DFT results

Calculations on GaInY2Se in No. 8 with HSE06 yield a calculated electronic band gap of 0.00 eV.